First-principles data

| crystal | symmetry | method | calculated energy band gap [eV] |
|---|---|---|---|
| WMoNi5Ir | Amm2 | BLYP | 0.00 |